DFT results

r2SCAN+SOC gives Na2SnSe3 (P21/c) a SOC-induced valence-band spin splitting of 0.00 meV, a VB spin-splitting coefficient α of 0.00 eV Å, a CB spin splitting of 0.00 meV and a CB spin-splitting coefficient α of 0.00 eV Å.